{"formula": "CsAuTe", "sg": "Cmcm", "xc": "PBEsol", "hole effective mass (harmonic mean over directions) [m_e]": 0.602}
{"formula": "KNaTe", "sg": "P4/nmm", "xc": "PBEsol", "compression modulus [GPa]": 18}
{"formula": "ZrRhPdAg", "sg": "Pmmm", "xc": "PBEsol", "589 nm reflectivity [%]": 62.58, "RI at 589 nm": 6.004, "extinction coefficient at 589 nm": 3.889, "RI at 193 nm": 1.200, "extinction coefficient at 193 nm": 2.021}
{"formula": "Mg2YAg", "sg": "F-43m", "xc": "PBEsol", "formation energy per atom [eV/atom]": -0.20}
{"formula": "CrNi3", "sg": "P4/mmm", "xc": "PBEsol", "average volume per atom [Å³/atom]": 10.5}
{"formula": "PbSnSe2", "case": "isolated sheet, parallel-stacked bilayer, Pb on top of Sn", "xc": "HISS", "remark": "doubtful", "work function [eV]": 5.70}
{"formula": "CuPdAu2Ni2Sn4", "sg": "P3m1", "case": "2:2 superlattice", "xc": "r2SCAN", "average volume per atom [Å³/atom]": 18.0}
{"formula": "ScTiGe", "sg": "P4/nmm", "xc": "AM05", "589 nm reflectivity [%]": 55.07, "RI at 589 nm": 3.447, "extinction coefficient at 589 nm": 3.304, "RI at 193 nm": 1.762, "extinction coefficient at 193 nm": 2.566}